Simulation summary

When CdAlSbS (R3m) is calculated with Boltzmann equation in the hybrid HSE06, the κ_C/(κ_P + κ_C) at 300 K (phonon BTE, HSE06) is 0.50 %, the ratio of maximum to minimum directional lattice thermal conductivity at 300 K from the Boltzmann transport equation with HSE06 is 1.12, the min. principal κ_L (300 K, BTE, HSE06) is 9.29 W/(m K), the mean relative phonon linewidth at 300 K (BTE, HSE06) is 1.21 %, the orientationally averaged κ_ph at T = 300 K from the BTE with HSE06 force constants is 10.03 W/(m K) and the HSE06 mean lattice thermal conductivity κ_lat at 300 K including boundary scattering in 20 nm grains is 2.249 W/(m K).